Computed values

With RPBE, we obtain for W segregant at the Σ11 (332)[1-10] STGB in fcc Cu (one solute atom per 1.20 nm²) (remark: only its sign in r2SCAN was checked against measurements) a Rice-Wang change in the work of separation per solute atom (negative if embrittling) (solute left where the cleavage finds it) of 0.76 eV.

Calculations on antimony at the Σ9 (221)[1-10] symmetric tilt grain boundary in bcc molybdenum (one solute atom per 0.89 nm²) with PBEsol (remark: only its sign in r2SCAN was checked against measurements) yield a Rice-Wang change in the work of separation per solute atom (negative if embrittling) (solute at its most stable site on either fracture surface) of -2.32 eV.